hexagonal MgS [P6₃mc], -1.5% biaxial strain in the (11-20) plane | DFT-LDA | me*: 0.24 m_e
trigonal MgZnO₂ [P3m1], -3.6% biaxial strain in the (0001) plane, other dimensions held | AM05 | me*: 0.28 m_e
10H-ZnS | DFT (PBEsol) | me*: 0.17 m_e; vs expt.: ZnS (phase not stated): electron mass 0.28 m_e (300 K)
Ti2SiGeN4O2 [P1], +1% biaxial strain in the (001) plane, other dimensions held | DFT (PBEsol) (remark: doubtful) | me*: 2.85 m_e